Simulation summary

At the PW6B95-D3(BJ)//ωB97X-D3(BJ) level, the gas-phase reaction Mo(N(CH3)2)4 + Si(NH2)4 → Mo(N(CH3)2)3(NH2) + Si(NH2)3(N(CH3)2) (second reactant: a molecular model of an amino group; surface modeled: silicon nitride) (remark: not checked against measurements) shows an enthalpy of reaction at 298 K of 22.7 kJ mol⁻¹.

At the r2SCAN on HSE06 geometries level, Rh on Si's site in 3C-SiC (F-43m) (3C polytype, charge 0, spin 1/2, about C3v symmetry, nucleus: C with 3 Si at 1.87 to 1.89 Å and 1 Rh at 1.99 Å, 1.99 Å from the atom with the most spin, mean of 3 alike) shows a site spin magnetisation (Voronoi-cell integration) of 0.032 electrons.

According to RPBE, a single silver adatom at an A-type step, with its square microfacet, on Cu(111) (remark: the same calculation in r2SCAN+rVV10 missed its lab check on metal adatoms) has an adsorption energy at the step foot, relative to the free atom (negative = bound) of -2.144 eV.

According to HSE06, the Sn-Zr pair (SnSi–ZrSi) in α-quartz silica (charge +1, spin 1/2, about C1 symmetry, nucleus: O with 1 Si at 1.62 Å and 1 Zr at 1.93 Å, 2.57 Å from the atom with the most spin) has a smallest-magnitude principal value of the ¹⁷O hyperfine tensor of -6.07 MHz, a ¹⁷O A-tensor eigenvalue of intermediate magnitude of -6.40 MHz, an oxygen-17 hyperfine interaction tensor eigenvalue farthest from zero of -26.9 MHz and an A<sub>iso</sub>^core(¹⁷O) of 5.45 MHz.

According to HSE06, Fe on Ga's site next to Zn on Ga's site in wurtzite GaN (P63mc) (net spin 4 μB at charge 0 and 5 μB at charge -1, in a metastable form at charge 0) (remark: such energies were too low in their lab check) has a vertical luminescence energy for conduction-band electron capture, initial defect charge 0 of 2.12 eV, an E<sub>opt</sub> (vertical), electron photoionization to the conduction band from charge -1 of 2.93 eV, a vertical luminescence energy for valence-band hole capture, initial defect charge -1 of 0.28 eV and a vertical absorption energy for exciting a valence band electron to the defect at charge 0 of 1.09 eV.

At the r2SCAN with a full core hole level, the mean spectrum of 8 random O atoms in low-density a-InGaZnO<sub>4</sub> model with ρ = 4.75 g·cm⁻³ (defect-free, melt-quenched sample 6, broadened by 1 eV, energy scale aligned to the experimental peak of ZnO) (remark: such values missed their lab check; a learned potential made the glass) shows an O K-edge onset energy (σ = 0.25 Mb) of 531.52 eV, an absorption-weighted mean photon energy ⟨E⟩ at the O K edge from 528 to 548 eV of 538.44 eV, an energy position of peak 1 of 2 in the O K-edge X-ray absorption near-edge structure of 533.9 eV and an O K-edge photoabsorption peak location (no. 2 of 2) of 538.8 eV.

At the LAK on r2SCAN geometries level, an H atom (neighbours Ga at 1.88 Å (which has 5 O), In at 1.89 Å (5 O), Zn at 1.96 Å (4 O); nearest O at 2.33 and 2.44 Å) at interstitial H (charge -1; as H on metal; nearest metals In at 1.9 Å, Ga at 1.9 Å, Zn at 2.0 Å, Ga at 3.1 Å and Ga at 3.3 Å) in a-InGaZnO (In:Ga:Zn = 1:3:2) (remark: such values missed their lab check, which had only other elements; a learned potential made the glass; usually not the lowest form at this charge) shows a C_Q (e²qQ/h) of ²H of -0.041 MHz and an asymmetry parameter η of the electric field gradient tensor of 0.70.

According to HSE06, the Na-vacancy pair (NaMg–VMg) in magnesium oxide (charge +1, spin 2, about C2v symmetry, nucleus: O with 4 Mg at 2.02 to 2.21 Å and 1 Na at 2.25 Å, with the most spin, mean of 2 alike) has an isotropic hyperfine interaction with the oxygen-17 nucleus of -10.3 MHz, a ¹⁷O anisotropic hfi parameter (A∥ − a)/2 of -29.5 MHz, an electric quadrupole interaction constant eQV_zz/h of O-17 of -15.4 MHz, a η<sub>Q</sub> of 0.07, a site spin magnetisation (Voronoi-cell integration) of 0.812 electrons and a s contribution to the site's PAW-sphere spin magnetisation of 0.011 electrons.

At the r2SCAN+rVV10 level, bulk rutile (P42/mnm) GeO2 (remark: not checked against measurements) shows a volume per cation of 27.88 Å³.

At the r2SCAN+rVV10 level, the etch step (*Si)(*SiH)2Si(NH2) + HCl(g) → (*Si)(*SiH)SiCl(NH2) + *SiH2 (HCl breaking the Si-Si chain bond) on Si(110):H (1 H per top Si) (computational cell spanning 1.25 nm² in the surface plane) shows a final-state length of the newly formed Si–Cl bond of 2.21 Å and a final-state length of the newly formed Si–H bond of 1.53 Å.

According to HSE06, the Sc-H pair (Sc<sub>Hf</sub>–H<sub>i</sub>) in hafnium oxide (Pca2<sub>1</sub>, orthorhombic) (charge -1, spin 1/2, about C1 symmetry, nucleus: O with 4 Hf at 2.11 to 2.27 Å, 2.7 Å from the atom with the most spin) (remark: this charge is never the stable one; the electron may be partly the host's own) has an isotropic hyperfine interaction with the oxygen-17 nucleus of -22.8 MHz, a ¹⁷O anisotropic hfi parameter (A∥ − a)/2 of -8.09 MHz, a site spin magnetisation (Voronoi-cell integration) of 0.074 electrons, a s contribution to the site's PAW-sphere spin magnetisation of 0.003 electrons and a p contribution to the site's PAW-sphere spin magnetisation of 0.033 electrons.

At the harmonic transition-state theory on optB88-vdW//rev-vdW-DF2 level, Ti(CH<sub>3</sub>)Cl<sub>3</sub>(a) → TiCl<sub>3</sub>(a) + CH<sub>3</sub>(a) on Al-terminated Al<sub>3</sub>Ti(110) with 7.1 adsorbed CH<sub>3</sub> per nm² (1.4 nm² of surface per periodic cell) (remark: the same calculation in rev-vdW-DF2 missed its lab check on clean surfaces' barriers; the layer has a lower arrangement that the search missed; the saddle has no imaginary mode on a rigid slab; the program warned about an electronic state; the search may have missed a lower arrangement of the layer; the layer is metastable; a lower path may have been missed; may be too fast, as any rise to the separated fragments isn't counted) shows a log10 γ (reaction probability per gas-phase collision with the surface, no blocking by the layer, 300 °C) of -12.3.